At the GGA-PBEsol level, atomic I_ads on the (0001) face of ruthenium (Ru) (P63/mmc, hexagonal) (unreconstructed vicinal (01-19), alternating A and B steps, mean terrace width 10.5 Å, I at the A step (close-packed, square microfacet), one per 8.1 Å of step, bonded to 2 step-edge, 2 step-foot and 1 terrace Ru) shows a vertical distance above the unrelaxed step edge of 0.23 Å, an in-plane offset Δx from the unrelaxed step edge in the step-down direction of 2.18 Å and a closest I-Ru contact of 2.73 Å.

At the GGA-PBEsol level, silicon as a solute on the (111) face of cobalt (Co) (Fm-3m, cubic) (Si adatom attached to the close-packed B-type step (triangular microfacet) of unreconstructed vicinal (332), terrace width 11.3 Å, one Si per 7.3 Å of step) shows a vertical distance above the unrelaxed step edge of -0.21 Å, an in-plane offset Δx from the unrelaxed step edge in the step-down direction of 1.96 Å and a closest Si-Co contact of 2.28 Å.

At the GGA-PBEsol level, germanium as a solute on the (110) face of molybdenum (Mo) (Im-3m, cubic) (unreconstructed vicinal (5 4 -1) surface, steps along [1-11], terrace width 11.5 Å, one Ge per 8.1 Å of step length, Ge substituting for a surface-layer Mo atom at the foot of the step) shows a vertical distance above the unrelaxed step edge of -1.93 Å, an in-plane offset Δx from the unrelaxed step edge in the step-down direction of 1.53 Å and a closest Ge-Mo contact of 2.66 Å.

At the GGA-PBEsol level, atomic H_ads on the (111) face of aluminum (Al) (Fm-3m, cubic) (H adsorbed at the close-packed B step (triangular microfacet) of unreconstructed stepped (332) with 13.1 Å wide terraces, coordinated to 1 edge Al, one adsorbate every 8.5 Å along the step) shows a vertical distance above the unrelaxed step edge of 1.39 Å, an in-plane offset Δx from the unrelaxed step edge in the step-down direction of 0.77 Å and a closest H-Al contact of 1.61 Å.